Computed values

- Ca₂Ni₄Ge₃P [P4mm]: DFT (r2SCAN) density 5.93 g/cm³, energy above competing phases 1 meV/atom, cohesive energy 4.43 eV/atom, states at Fermi level 0.57 per eV per atom
- aluminium antimonate (AlSbO₄) [I4₁md]: DFT (r2SCAN) density 5.76 g/cm³, energy above competing phases -110 meV/atom, cohesive energy 5.23 eV/atom